Formula, Symmetry, Case, Functional, Result
Ta2Nb2As7P, "P1, no. 1", -, DFT (r2SCAN), mean atomic volume 17.8 Å³ per atom
Mg3CdZn2S6, R3m, "neutral Zn vacancy (site 1 of 2), 48-atom cell", DFT (r2SCAN), computed largest energy gap near the Fermi level 2.231 eV; computed E_gap (HOMO-LUMO) 0.000 eV